DFT results

* gaseous W(NMe2), name: (dimethylamido)tungsten: r²SCAN-D4//ωB97X-D3(BJ) Eel(S = 5/2) − Eel(S = 3/2) 0.04 eV
* gaseous MnMe(CO)⁻, quartet, anion of: carbonyl(methyl)manganese: B2GP-PLYP-D3(BJ)//ωB97X-D3(BJ) Eel(S = 5/2) − Eel(S = 3/2) 0.23 eV